{"formula": "Mn4AuGaN2", "sg": "P-6m2", "xc": "r2SCAN", "mean Bader basin volume V_Bader of Mn [Å³]": 10.3, "mean Bader basin volume V_Bader of Au [Å³]": 20.7, "mean Bader basin volume V_Bader of Ga [Å³]": 18.1, "mean Bader basin volume V_Bader of N [Å³]": 10.7}